{"formula": "CoNi5", "sg": "P4/mmm", "case": "uniaxial [110] strain of -1.6%", "xc": "DFT-PBEsol", "remark": "without LO-TO splitting", "highest Γ-point phonon frequency [1/cm]": 301}
{"formula": "ScAlN2", "sg": "P4/nmm", "case": "at p = 3 GPa", "xc": "hybrid DFT (HSE06)", "remark": "without LO-TO splitting", "highest Γ-point phonon frequency [1/cm]": 824}